{"compound": "BeGePAs", "space_group": "I2_12_12_1", "method": "HSE03", "B0 [GPa]": 84}
{"compound": "Nb10CoRh", "space_group": "C2/m", "method": "PET-OMat-S (machine-learned potential)", "remark": "without LO-TO splitting", "maximum zone-center phonon frequency (no LO-TO splitting) [cm⁻¹]": 239}
{"compound": "MgCu2GeSe4", "space_group": "I-42m", "system": "-3% uniaxial strain along [001]", "method": "r²SCAN", "strain energy Es [meV atom⁻¹]": 2.602, "σ (uniaxial, tension positive) [GPa]": -1.194}
{"compound": "Zr2TiPt3GeSi2", "space_group": "Imm2", "method": "PBEsol+DMFT", "maximum dynamically screened moment of a d shell in the paramagnetic state [Bohr magnetons]": 0.051, "highest instantaneous on-site magnetic moment of the d electrons [Bohr magnetons]": 1.561}
{"compound": "NaSnI3", "space_group": "Cmc2_1", "method": "r2SCAN+rVV10", "heat of formation [eV atom⁻¹]": -1.12}
{"compound": "Ca2Ag2SeTeF2", "space_group": "P4mm", "method": "PBE0", "average volume per atom [Å³/atom]": 19.8}
{"compound": "SrPbSSe", "space_group": "P4/mmm", "method": "WC", "average volume per atom [Å³/atom]": 27.6}
{"compound": "ZrIrBi", "space_group": "F-43m", "system": "on the lattice of ZrIrSb", "method": "HSE06", "calculated energy band gap [eV]": 1.40}